Computed values

1. CoInPt₆ [P4/mmm]: DFT-PBEsol (remark: not the ground state) bulk modulus 244 GPa
2. PbCdSnS3 [P3m1]: DFT-PBEsol bulk modulus 68 GPa
3. Li₂MgSn [F4̄3m]: SevenNet-0 (machine-learned potential) bulk modulus 32 GPa
4. AlMg₂O₆Ta [R3], on the lattice of Mg2ScTaO6: MACE-MPA-0 (machine-learned potential) bulk modulus 98 GPa
5. Pd₂RuV [P4/mmm]: DFT (r2SCAN) bulk modulus 244 GPa
6. Ce₂CoNNi [P4/mmm]: DFT-PBEsol bulk modulus 125 GPa
7. Co₃Ni₄Pd [Pmm2]: PET-OMat-S (machine-learned potential) bulk modulus 175 GPa
8. AlO₆ScY₂ [R3̄]: DFT-PBEsol bulk modulus 155 GPa
9. Cr₃GaN [Cmcm]: MACE-MPA-0 (machine-learned potential) bulk modulus 127 GPa
10. O₈TiW₂ [P3̄m1]: MACE-MPA-0+D3(BJ) (machine-learned potential) bulk modulus 54 GPa
11. FeKO₆Ta₂ [Fm3̄m]: DFT (r2SCAN) (remark: not the ground state) bulk modulus 227 GPa
12. BaGa₅Ru₂ [Immm]: DFT-PBEsol bulk modulus 56 GPa
13. LaMg₄Zn [Pmma]: PET-OMAD-S (machine-learned potential) bulk modulus 40 GPa
14. IrCo4Ni3 [P3m1]: DFT (r2SCAN) bulk modulus 227 GPa
15. In₂Se [Pn3̄m]: SOGGA11 bulk modulus 11 GPa
16. Ti4Ta4TeSe3 [I4mm], on the lattice of Hf4Ta4TeSe3: rVV10 (remark: doubtful) bulk modulus 33 GPa